DFT results

| compound | symmetry | functional | formation energy [eV/atom] |
|---|---|---|---|
| tetragonal La5Rh3 | I-4 | DFT (r2SCAN) | -0.68 |
| cubic BaSrAuP | F-43m | r²SCAN+rVV10 | -1.03 |
| K3InSb2 | Ibam | r²SCAN+rVV10 | -0.56 |
| CsBeBr3 | R3m | r²SCAN+rVV10 | -1.54 |
| trigonal In4O | P-3m1 | DFT (r2SCAN) | -0.59 |
| Mg4Zr13O30 | P-1 | DFT (r2SCAN) | -3.54 |
| rhombohedral Ti6MnFe14Si7 | R3 | DFT (r2SCAN) | -0.45 |
| Ba2Te7O16 | C2 | hybrid DFT (HSE06) | -1.32 |
| AuAlS2 | I-42d | DFT (r2SCAN) | -0.71 |
| trigonal Ga8Ge2As8H9Cl8F | P3m1 | r²SCAN+rVV10 | -0.59 |
| tetragonal KBa2PbTi2Nb2O12 | P-4m2 | DFT (r2SCAN) | -2.98 |
| monoclinic AgGa2Ge2As5 | C2 | DFT (r2SCAN) | -0.16 |